Simulation summary

Compound	System	Functional	Remark	Segregation energy from a substitutional site in bulk IrAl (negative if bound) [eV]
IrAl (CsCl prototype), Σ3 (111)[1-10] symmetric tilt grain boundary, Zr on Al site	replacing Al at the most compressed boundary site, coverage of one solute atom per 0.62 nm²	r2SCAN	not checked against measurements	-1.31